DFT results

Q: What does PET-OMat-S (machine-learned potential) give for AgCu2Sn4 [C2/m]?
A: The formation energy from the elements is 0.0 eV atom⁻¹.

Task: estimate the rev-vdW-DF2 result for CaSbS3 [R-3].
Answer: formation energy from the elements -0.9 eV atom⁻¹

Q: What does DFT (r2SCAN) give for In<sub>3</sub>Ag [Pmmn]?
A: The formation energy from the elements is 0.0 eV atom⁻¹.

Task: estimate the DFT (r2SCAN) result for PtAg5 [P-62m].
Answer: formation energy from the elements 0.0 eV atom⁻¹

Task: estimate the r2SCAN+SOC result for CuMg5 [P4/mmm] (remark: doubtful: it includes the strain energy of another functional's geometry).
Answer: formation energy from the elements 0.0 eV atom⁻¹

Q: What does hybrid DFT (HSE06) give for Mo<sub>5</sub>Nb<sub>4</sub>Ta [P4/mmm] (remark: doubtful: it includes the strain energy of another functional's geometry)?
A: The formation energy from the elements is -0.2 eV atom⁻¹.

Task: estimate the DFT (LDA) result for YSbSe<sub>3</sub> [Cc] (remark: doubtful: it includes the strain energy of another functional's geometry).
Answer: formation energy from the elements -1.0 eV atom⁻¹

Q: What does DFT (r2SCAN) give for NiRuIrMgC [Pmmm]?
A: The formation energy from the elements is -0.1 eV atom⁻¹.